Simulation summary

Calculations on intermetallic Sc<sub>3</sub>Pd<sub>2</sub>PtGa<sub>3</sub> in #189 with r²SCAN (remark: metallic, and in good metals electrons carry most of the heat) yield a B/G of 3.18, a longitudinal sound velocity v<sub>L</sub> of 4.66 km s⁻¹, a shear sound velocity of 2.19 km s⁻¹, a mean sound velocity v<sub>m</sub> of 2.47 km s⁻¹, a Debye temperature T<sub>D</sub> of 285 K and a minimum lattice thermal conductivity of 0.75 W/mK.

With r²SCAN, we obtain for lithium indium pyrophosphate in #4 a B/G of 1.54, a longitudinal sound velocity v<sub>L</sub> of 5.66 km s⁻¹, a shear sound velocity of 3.34 km s⁻¹, a mean sound velocity v<sub>m</sub> of 3.70 km s⁻¹, a Debye temperature T<sub>D</sub> of 473 K and a minimum lattice thermal conductivity of 1.3 W/mK.

With r²SCAN, we obtain for MgCuAgGa in F-43m (remark: metallic, and in good metals electrons carry most of the heat) a B/G of 3.42, a longitudinal sound velocity v<sub>L</sub> of 4.26 km s⁻¹, a shear sound velocity of 1.95 km s⁻¹, a mean sound velocity v<sub>m</sub> of 2.20 km s⁻¹, a Debye temperature T<sub>D</sub> of 263 K and a minimum lattice thermal conductivity of 0.73 W/mK.

Calculations on TaPtZn in P-62m with r²SCAN (remark: metallic, and in good metals electrons carry most of the heat) yield a B/G of 2.28, a longitudinal sound velocity v<sub>L</sub> of 4.66 km s⁻¹, a shear sound velocity of 2.45 km s⁻¹, a mean sound velocity v<sub>m</sub> of 2.74 km s⁻¹, a Debye temperature T<sub>D</sub> of 328 K and a minimum lattice thermal conductivity of 0.86 W/mK.